an O dangling bond (backed by two Al) with added H near the interface of amorphous Al2O3 on monolayer MoS2 (2.1 Å into the amorphous Al2O3 from interface 2) was studied in HSE06+D3(BJ) (remark: one site in one model; a lower structure may be missing; not checked against measurements), where its binding energy (positive if bound) relative to interstitial H 6.5 Å into the amorphous Al2O3 (Fermi level at the VBM of monolayer MoS2) equals 1.28 eV, its binding energy (positive if bound) relative to interstitial H 6.5 Å into the amorphous Al2O3 (Fermi level at mid-gap of monolayer MoS2) equals 1.50 eV and its binding energy (positive if bound) relative to interstitial H 6.5 Å into the amorphous Al2O3 (Fermi level at the CBM of monolayer MoS2) equals 1.50 eV.